Co3FeNb2 [P6_3/mmc, hexagonal] by DFT (r2SCAN) -> energy of formation -0.07 eV/atom
PuCe3Rb4S8 [R-3m, rhombohedral] by r2SCAN+rVV10 -> other spins edge below the valence band top 2.11 eV, other spins edge above the conduction band bottom 0.64 eV
Nb2SbO6 [C2/c, monoclinic] by DFT (r2SCAN) -> electrons per atom (filled shells, Nb 4d) 2.6, band centre from the Fermi level (filled shells, Nb 4d) -6.14 eV, electrons per atom (filled shells, Sb 5s) 1.6, band centre from the Fermi level (filled shells, Sb 5s) -8.73 eV, electrons per atom (filled shells, Sb 5p) 1.5, band centre from the Fermi level (filled shells, Sb 5p) -6.32 eV
Sc4Mg5Zr [P4/mmm] by DFT (r2SCAN) -> plasma frequency 2.89 eV, rms Fermi velocity 2.74 ×10⁵ m/s, resistivity times mean free path 18.6 ×10⁻¹⁶ Ω m², lowest plasma frequency 2.19 eV, highest plasma frequency 3.18 eV, resistivity times mean free path along best axis 15.8 ×10⁻¹⁶ Ω m²
Sc4CaSb5 [Immm, orthorhombic] by r2SCAN+rVV10 -> shear modulus 31.9 GPa, Young's modulus 82.1 GPa, Poisson ratio 0.29, density 5.23 g/cm³, hydrostatic bulk modulus 64.4 GPa, universal anisotropy index 1.9
Cu2LaGeSi [I4mm, tetragonal] by DFT (r2SCAN) -> mean Bader charge (La) 1.52 e, mean Bader charge (Cu) -0.23 e, mean Bader charge (Ge) -0.67 e, mean Bader charge (Si) -0.39 e
VLi2O2F [C2/m, monoclinic] by r2SCAN+U -> energy above hull 4 meV/atom, density 3.70 g/cm³
Sr3P2 [Ia-3, cubic] by r2SCAN+rVV10 -> volume 35.7 Å³/atom